{"compound": "wurtzite AlN", "space_group": "P63mc", "system": "Si on Al's site, charge 0, spin 1/2, about Cs symmetry, nucleus: Al with 4 N at 1.88 to 1.95 Å, 2.85 Å from the atom with the most spin, mean of 2 alike", "method": "PBEsol on HSE06 geometries", "remark": "this charge is never the stable one; the isotropic part lacks core polarization", "²⁷Al Fermi contact coupling A_iso [MHz]": 18.7, "axial hyperfine coupling constant b of ²⁷Al with A∥ = a + 2b [MHz]": 5.88}